CCSD(T)//ωB97X-D3(BJ) gives the gas-phase ligand-exchange reaction Ti(CH₃)Cl₃ + SiH₂I₂ → TiCl₃I + SiH₂ICH₃ (remark: not checked against measurements; its basis overbinds saddles with such heavy atoms, so the barrier is probably too low) an activation enthalpy at 298 K (from separated reactants, singlet path) of 98.8 kJ/mol.

PW6B95-D3(BJ)//ωB97X-D3(BJ) predicts that the gas-phase reaction Hf(CH3O)(MeCp)2(CH3) + B(OH)(OSiH3)2 → Hf(OB(OSiH3)2)(CH3O)(MeCp)2 + CH4 (second reactant: a molecular model of boron's hydroxyl; surface modeled: silica) (remark: not checked against measurements; another of the model's groups binds in the highest saddle, which may lie too low) has an activation enthalpy at 298 K (from separated reactants, singlet path) of 11.1 kJ/mol.

ωB97M-V//ωB97X-D3(BJ) predicts that the gas-phase silylation NiCp(NO) + SiH4 → Ni(SiH3)(NO) + CpH (remark: not checked against measurements; the saddle lies below the separated products; spin-contaminated) has an activation enthalpy at 298 K (from separated reactants, singlet path) of 158.5 kJ/mol.

PW6B95-D3(BJ)//ωB97X-D3(BJ) gives the gas-phase formation of Sn(CH₃)₂(NH₂)₂ and CH₄ from Sn(CH₃)₃(NH₂) and NH₃ by protonolysis (remark: the same calculation in ωB97M-V missed its lab check on activation energies) an activation enthalpy at 298 K (from separated reactants, singlet path) of 159.7 kJ/mol.

PW6B95-D3(BJ)//ωB97X-D3(BJ) predicts that the gas-phase reaction WOF₄ + (CH₃)₂NNH₂ → WO(CH₃N(CH₃)NH)F₃ + HF (remark: the same calculation in ωB97M-V missed its lab check on activation energies; the saddle lies below the separated products) has an activation enthalpy at 298 K (from separated reactants, singlet path) of -19.4 kJ/mol.

PBE0-D3(BJ)//ωB97X-D3(BJ) predicts that the gas-phase formation of SiH₂INHN(CH₃)₂ and HI from SiH₂I₂ and (CH₃)₂NNH₂ by protonolysis (remark: the same calculation in ωB97M-V missed its lab check on activation energies; the saddle lies below the separated products) has an activation enthalpy at 298 K (from separated reactants, singlet path) of 0.6 kJ/mol.

ωB97M-V//ωB97X-D3(BJ) gives the gas-phase formation of Hf(CH₃O)₃I and CH₃OH from Hf(CH₃O)₄ and HI by protonolysis (remark: this method missed its lab check on activation energies) an activation enthalpy at 298 K (from separated reactants, singlet path) of -12.1 kJ/mol.

PW6B95-D3(BJ)//ωB97X-D3(BJ) predicts that the gas-phase abstraction reaction (EtCp)Rh(CO)2 + NH₂ → Rh(cyclo[C(CHCH₃)CHCHCHCH])(CO)₂ + NH₃ (remark: the same calculation in ωB97M-V missed its lab check on activation energies) has an activation enthalpy at 298 K (from separated reactants, doublet path) of 11.1 kJ/mol.